Calculated properties

Within r2SCAN+U, MnGeO4 in P2_1/c, #14 is found to have an average volume per atom of 9.3 Å^3/atom.